With HSE06+D3, we obtain for monoclinic Te4Bi3AsCl4 (space group Cm) a mixing enthalpy with respect to P63mc TeAsCl and P63mc TeBiCl of 6.223 meV/atom.